First-principles data

brookite TiO2 with 1 Al for Ti and 1 Sb for Ti in 16 formula units, most stable of the configurations tested, unstressed, P1 space group by r²SCAN+rVV10 (remark: not checked against measurements; the brookite cell's phonons weren't tested) => mean bond distance around Ti 1.943 Å, effective co-ordination number of titanium 5.8, mean bond distance around Sb 1.974 Å, effective co-ordination number of antimony 6, mean bond distance around Al 1.914 Å, effective co-ordination number of aluminum 6
superlattice of alternating rutile TiO2 and GeO2 layers in the (110) orientation, 2 and 2 cation planes in turn, stress-free, space group Pmma by r²SCAN+rVV10 (remark: not checked against measurements) => mean bond distance around Ti 1.936 Å, shortest Ti bond length 1.915 Å, effective co-ordination number of titanium 6, maximum Ti displacement from the ideal position 0.04 Å, mean bond distance around Ge 1.907 Å, shortest Ge bond length 1.887 Å
TiO2 in the rutile structure with Zr occupying 1 of the Ti sites in 8 formula units, (001) layer biaxially strained by 0%, C2/m space group by r²SCAN+rVV10 (remark: not checked against measurements) => mean bond distance around Ti 1.953 Å, shortest Ti bond length 1.873 Å, effective co-ordination number of titanium 5.8, maximum Ti displacement from the ideal position 0.15 Å, mean bond distance around Zr 2.072 Å, shortest Zr bond length 2.060 Å
r-TiO2 (rutile phase), (001) epi layer, imposed strain = 50% of the fully clamped value on RhO2, sp. gr. P42/mnm by r²SCAN+rVV10 (remark: not checked against measurements) => mean bond distance around Ti 1.946 Å, shortest Ti bond length 1.946 Å, effective co-ordination number of titanium 6, maximum Ti displacement from the ideal position 0.00 Å, maximum O displacement from the ideal position 0.01 Å
(Gd, F) co-doped rutile TiO2 with 1 Gd replacing Ti and 1 F replacing O in 8 formula units, most stable of the configurations tested, unstressed, P1 space group by r²SCAN+rVV10 (remark: not checked against measurements) => mean bond distance around Ti 1.930 Å, shortest Ti bond length 1.776 Å, effective co-ordination number of titanium 5.3, maximum Ti displacement from the ideal position 0.28 Å, mean bond distance around Gd 2.232 Å, shortest Gd bond length 2.186 Å
calcium-doped TiO2 anatase with interstitial hydrogen (1 Ca in place of Ti and 2 H_int in 16 formula units), most stable of the configurations tested, unstressed, C2 space group by r²SCAN+rVV10 (remark: not checked against measurements) => mean bond distance around Ti 1.941 Å, effective co-ordination number of titanium 5.7, mean bond distance around Ca 2.239 Å, effective co-ordination number of calcium 6, mean bond distance around H 0.970 Å, effective co-ordination number of hydrogen 1
anatase TiO2 with 1 La for Ti and 1 interstitial H in 16 formula units, lowest arrangement found, stress-free, space group Pm by r²SCAN+rVV10 (remark: not checked against measurements) => mean bond distance around Ti 1.939 Å, effective co-ordination number of titanium 5.7, mean bond distance around La 2.337 Å, effective co-ordination number of lanthanum 5.9, mean bond distance around H 0.971 Å, effective co-ordination number of hydrogen 1
(Ga, Mo) co-doped anatase TiO2 (2 Ga_Ti + 1 Mo_Ti in 16 f.u.), minimum-energy configuration among those examined, no residual stress, sp. gr. P-4m2 by r²SCAN+rVV10 (remark: not checked against measurements) => mean bond distance around Ti 1.944 Å, shortest Ti bond length 1.902 Å, effective co-ordination number of titanium 5.9, maximum Ti displacement from the ideal position 0.09 Å, mean bond distance around Ga 1.968 Å, shortest Ga bond length 1.924 Å
yttrium- and chlorine-doped TiO2 anatase (1 Y in place of titanium and 1 Cl in place of oxygen in 16 formula units), cell relaxed to zero stress, most favorable configuration found, in space group Pm by r²SCAN+rVV10 (remark: not checked against measurements) => mean bond distance around Ti 1.944 Å, shortest Ti bond length 1.809 Å, effective co-ordination number of titanium 5.6, maximum Ti displacement from the ideal position 0.26 Å, mean bond distance around Y 2.187 Å, shortest Y bond length 2.116 Å
superlattice of alternating rutile TiO2 and HfO2 layers in the (100) orientation, space group P2, fully relaxed cell, 1/3 cation-plane repeat by r²SCAN+rVV10 (remark: not checked against measurements) => mean bond distance around Ti 1.917 Å, shortest Ti bond length 1.842 Å, effective co-ordination number of titanium 4.7, maximum Ti displacement from the ideal position 0.25 Å, mean bond distance around Hf 2.079 Å, shortest Hf bond length 2.070 Å
magnesium-doped TiO2 anatase with interstitial hydrogen (1 Mg in place of Ti and 2 H_int in 8 formula units), most stable of the configurations tested, unstressed, P1 space group by r²SCAN+rVV10 (remark: not checked against measurements) => mean bond distance around Ti 1.943 Å, shortest Ti bond length 1.840 Å, effective co-ordination number of titanium 5.8, maximum Ti displacement from the ideal position 0.14 Å, mean bond distance around Mg 2.036 Å, shortest Mg bond length 2.003 Å
anatase TiO2 with 2 Mg for Ti and 4 Ta for Ti in 12 formula units, lowest arrangement found, stress-free, space group P-1 by r²SCAN+rVV10 (remark: not checked against measurements) => mean bond distance around Ti 1.952 Å, effective co-ordination number of titanium 5.9, mean bond distance around Ta 1.970 Å, effective co-ordination number of tantalum 5.9, mean bond distance around Mg 2.043 Å, effective co-ordination number of magnesium 5.9
(Ba, Ta) co-doped anatase TiO2 (1 Ba_Ti + 2 Ta_Ti in 8 f.u.), most stable of the configurations tested, unstressed, P2 space group by r²SCAN+rVV10 (remark: not checked against measurements) => mean bond distance around Ti 1.914 Å, effective co-ordination number of titanium 5.2, mean bond distance around Ta 1.973 Å, effective co-ordination number of tantalum 5.9, mean bond distance around Ba 2.598 Å, effective co-ordination number of barium 6
r-TiO2 (rutile phase), P1 phase, (101) film, 50% of the mismatch to MoO2 accommodated by strain by r²SCAN+rVV10 (remark: not checked against measurements; its symmetry isn't settled) => mean bond distance around Ti 1.959 Å, shortest Ti bond length 1.886 Å, effective co-ordination number of titanium 5.8, maximum Ti displacement from the ideal position 0.11 Å, maximum O displacement from the ideal position 0.04 Å
r-TiO2 (rutile phase), (101) epi layer, imposed strain = 50% of the fully clamped value on IrO2, sp. gr. P21/c by r²SCAN+rVV10 (remark: not checked against measurements) => mean bond distance around Ti 1.952 Å, shortest Ti bond length 1.944 Å, effective co-ordination number of titanium 6, maximum Ti displacement from the ideal position 0.00 Å, maximum O displacement from the ideal position 0.03 Å
anatase TiO2 with 1 Sc for Ti and 1 interstitial H in 16 formula units, lowest arrangement found, stress-free, space group Pm by r²SCAN+rVV10 (remark: not checked against measurements) => mean bond distance around Ti 1.944 Å, shortest Ti bond length 1.847 Å, effective co-ordination number of titanium 5.9, maximum Ti displacement from the ideal position 0.11 Å, mean bond distance around Sc 2.063 Å, shortest Sc bond length 2.006 Å
anatase-phase TiO2 doped with 1 Ti-site and 1 interstitial Mg per 8-formula-unit cell, most stable of the configurations tested, unstressed, P1 space group by r²SCAN+rVV10 (remark: not checked against measurements) => mean bond distance around Ti 1.945 Å, effective co-ordination number of titanium 5.7, mean bond distance around Mg 2.007 Å, effective co-ordination number of magnesium 5.4
anatase TiO2 with 1 Si for Ti in 8 formula units, (101) film at -2% biaxial strain, space group Cm by r²SCAN+rVV10 (remark: not checked against measurements) => mean bond distance around Ti 1.930 Å, shortest Ti bond length 1.880 Å, effective co-ordination number of titanium 5.9, maximum Ti displacement from the ideal position 0.16 Å, mean bond distance around Si 1.789 Å, shortest Si bond length 1.756 Å
α-PbO2-type TiO2 with 4 Ce substituted for Ti per 8 formula units, single SQS, zero stress, space group P1 by r²SCAN+rVV10 (remark: not checked against measurements; the α-PbO2-type cell is probably only metastable; the α-PbO2-type cell is partly reconstructed; the α-PbO2-type cell's phonons weren't tested) => mean bond distance around Ti 1.941 Å, effective co-ordination number of titanium 5.1, mean bond distance around Ce 2.276 Å, effective co-ordination number of cerium 6.5
TiO2 in the rutile structure with Hf occupying 1 of the Ti sites in 8 formula units, (110)-oriented film, in-plane lattice constants fixed to those of SnO2, space group Cm (No. 8) by r²SCAN+rVV10 (remark: not checked against measurements; functionals give different space groups; for one orientation of the dopants) => mean bond distance around Ti 1.938 Å, shortest Ti bond length 1.753 Å, effective co-ordination number of titanium 4.9, maximum Ti displacement from the ideal position 0.38 Å, mean bond distance around Hf 2.099 Å, shortest Hf bond length 2.084 Å
anatase TiO2 supercell of 8 formula units with 1 In and 1 V substituting for Ti, lowest arrangement found, stress-free, space group Cmm2 by r²SCAN+rVV10 (remark: not checked against measurements) => mean bond distance around Ti 1.939 Å, shortest Ti bond length 1.816 Å, effective co-ordination number of titanium 5.8, maximum Ti displacement from the ideal position 0.15 Å, mean bond distance around In 2.144 Å, shortest In bond length 2.077 Å
superlattice of alternating rutile TiO2 and SnO2 layers in the (101) orientation, monoclinic Pc, 1:1 cation planes per period, zero-stress geometry by r²SCAN+rVV10 (remark: not checked against measurements) => mean bond distance around Ti 1.958 Å, shortest Ti bond length 1.887 Å, effective co-ordination number of titanium 5.7, maximum Ti displacement from the ideal position 0.12 Å, mean bond distance around Sn 2.054 Å, shortest Sn bond length 2.027 Å
Sc-doped, O-deficient anatase TiO2 (2 Sc_Ti + 1 V_O in 8 f.u.), most stable of the configurations tested, unstressed, P1 space group by r²SCAN+rVV10 (remark: not checked against measurements; the anatase cell is probably only metastable; the anatase cell is partly reconstructed) => mean bond distance around Ti 1.900 Å, shortest Ti bond length 1.707 Å, effective co-ordination number of titanium 4.8, maximum Ti displacement from the ideal position 0.60 Å, mean bond distance around Sc 2.108 Å, shortest Sc bond length 2.011 Å
brookite TiO2 with 1 Al for Ti and 1 V for Ti in 8 formula units, lowest arrangement found, stress-free, space group P1 by r²SCAN+rVV10 (remark: not checked against measurements; the brookite cell's phonons weren't tested) => mean bond distance around Ti 1.937 Å, effective co-ordination number of titanium 5.7, mean bond distance around V 1.823 Å, effective co-ordination number of vanadium 4.9, mean bond distance around Al 1.899 Å, effective co-ordination number of aluminum 5.9
TiO2 in the rutile structure with Sn occupying 1 of the Ti sites in 8 formula units, epitaxial (001) film, +2% in-plane biaxial strain, P1 symmetry by r²SCAN+rVV10 (remark: not checked against measurements) => mean bond distance around Ti 1.957 Å, shortest Ti bond length 1.873 Å, effective co-ordination number of titanium 5.7, maximum Ti displacement from the ideal position 0.19 Å, mean bond distance around Sn 2.057 Å, shortest Sn bond length 2.048 Å
TiO2 in the rutile structure with Si occupying 2 of the Ti sites in 8 formula units, SG Cm, 1 SQS cell, unstressed by r²SCAN+rVV10 (remark: not checked against measurements) => mean bond distance around Ti 1.941 Å, shortest Ti bond length 1.805 Å, effective co-ordination number of titanium 5.8, maximum Ti displacement from the ideal position 0.19 Å, mean bond distance around Si 1.772 Å, shortest Si bond length 1.705 Å
anatase TiO2 with 1 Ga for Ti and 1 Ta for Ti in 8 formula units, lowest arrangement found, stress-free, space group P-42m by r²SCAN+rVV10 (remark: not checked against measurements) => mean bond distance around Ti 1.947 Å, effective co-ordination number of titanium 5.9, mean bond distance around Ga 1.965 Å, effective co-ordination number of gallium 5.9, mean bond distance around Ta 1.971 Å, effective co-ordination number of tantalum 5.9
(Sc, Ta) co-doped anatase TiO2 (1 Sc_Ti + 1 Ta_Ti in 8 f.u.), minimum-energy configuration among those examined, no residual stress, sp. gr. P-42m by r²SCAN+rVV10 (remark: not checked against measurements) => mean bond distance around Ti 1.953 Å, effective co-ordination number of titanium 6, mean bond distance around Sc 2.052 Å, effective co-ordination number of scandium 5.8, mean bond distance around Ta 1.963 Å, effective co-ordination number of tantalum 5.8
perovskite SrTiO3 with 1 Bi and 1 Li both substituting for Sr per 8 formula units, minimum-energy configuration among those examined, no residual stress, sp. gr. P4mm by r²SCAN+rVV10 (remark: not checked against measurements) => mean bond distance around Ti 1.932 Å, shortest Ti bond length 1.797 Å, effective co-ordination number of titanium 5.5, maximum Ti displacement from the ideal position 0.22 Å, maximum O displacement from the ideal position 0.19 Å
Y-doped, O-deficient anatase TiO2 (2 Y_Ti + 1 V_O in 12 f.u.), most stable of the configurations tested, unstressed, P1 space group by r²SCAN+rVV10 (remark: not checked against measurements) => mean bond distance around Ti 1.923 Å, shortest Ti bond length 1.798 Å, effective co-ordination number of titanium 5.4, maximum Ti displacement from the ideal position 0.40 Å, mean bond distance around Y 2.210 Å, shortest Y bond length 2.125 Å
(Be, W) co-doped anatase TiO2 (1 Be_Ti + 1 W_Ti in 8 f.u.), most stable of the configurations tested, unstressed, P1 space group by r²SCAN+rVV10 (remark: not checked against measurements) => mean bond distance around Ti 1.940 Å, effective co-ordination number of titanium 5.8, mean bond distance around Be 1.574 Å, effective co-ordination number of beryllium 3, mean bond distance around W 1.901 Å, effective co-ordination number of tungsten 5.7
Ba-doped anatase TiO2 with 2 Ba substituting for Ti and 2 oxygen vacancies per 8 formula units, minimum-energy configuration among those examined, no residual stress, sp. gr. P-1 by DFT-PBEsol (remark: not checked against measurements; the anatase cell is probably only metastable) => mean bond distance around Ti 1.874 Å, shortest Ti bond length 1.722 Å, effective co-ordination number of titanium 4.5, maximum Ti displacement from the ideal position 0.47 Å, mean bond distance around Ba 2.676 Å, shortest Ba bond length 2.534 Å